Simulation summary

- sixfold-coordinated site on the α-AlF$_{3}$ (01$\bar{1}$2) surface, ligand transfer F* + TiCl4 → Cl* + TiFCl3, which hands Cl to a top Al atom (originally bonded to 6 F; already with 1 Cl in place of as many F), 1.92 nm² supercell: r²SCAN+rVV10 (remark: the ligand ends on another atom) d(Cl-Al) in the product for the intended bond 4.62 Å